Simulation summary

AsMgNa [P4/nmm], temperature: 900, bands: hse06, carriers: holes, doping: 19 / r2SCAN's bands fitted to HSE06's (with spin-orbit coupling) / band gap used in the calculation (HSE06 with spin-orbit coupling): 1.73 eV
AlB2MoW [Cmcm] / r²SCAN / density: 9.86 g/cm^3 / E_compound − E_competing phases: 51 meV/atom / cohesive energy: 6.30 eV/atom / total density of states (TDOS) at EF: 0.34 per eV per atom
Cs2Zn3SnTe6 [C2/c], (10-1) surface / r2SCAN+rVV10 (remark: perhaps lowered by a distortion) / surface energy: 0.3 J/m²
CNZr2 [I41/amd] / r²SCAN / ratio of the second-largest to the largest principal plasma energy: 1 / integrated solar absorptance A_sol of an optically flat surface: 43 % / T_vis (daylight, 10 nm thick film): 67 % / localized surface plasmon resonance quality factor −ε1/ε2 at 633 nm: 0.38 / R(633 nm): 38 % / reflectivity difference ΔR between polarisations at λ = 633 nm: 8 points
B5O26P6PdV [P2] / HSE / theoretical energy band gap: 2.0 eV
Be4PtRe [F-43m] / time-dependent r2SCAN / main peak position of the TDDFT energy-loss function: 23.5 eV
As4Cu3La3 [I-43d] / a learned potential, at 300 K with vibrations, on a structure that the potential relaxed and DFT didn't / MLIP atomic volume at 300 K with phonon contributions: 20.80 A^3/atom
HOSc [F-43m] / HSE / formation enthalpy: -2.3 eV/atom